Calculated properties

DFT (r2SCAN) predicts that indium(III) antimonide in F-43m ((111)[-1-12] shear loading, all other σij = 0) has a separation of the indium–antimony neighbours most extended by the load when sheared to 17.5% strain of 2.881 Å, a separation of the indium–antimony neighbours most extended by the load when sheared to 21% strain of 2.902 Å, a separation of the indium–antimony neighbours most extended by the load when sheared to 24.5% strain of 2.927 Å, a separation of the indium–antimony neighbours most extended by the load when sheared to 28% strain of 2.958 Å, a separation of the indium–antimony neighbours most extended by the load when sheared to 31.5% strain of 2.994 Å and a separation of the indium–antimony neighbours most extended by the load when sheared to 35% strain of 3.024 Å.